First-principles data

linear response in r2SCAN gives Sc2TiC3 (P-3m1) (spin-orbit: if heavy) an electron-phonon coupling λ of 0.52.